DFT results

compound  method  Hirshfeld stockholder charge on the first product's indium atom [e]  r(O–H) for the bond formed in the second product [Å]  O-H Mayer BO (bond formed, product 2)  Hirshfeld atomic charge of O in the second reaction product [e]
bimolecular gas-phase abstraction step O + In(CH3)3 → In(CH2)(CH3)2 + OH  ωB97X-D3(BJ)  0.58  0.98  0.99  -0.17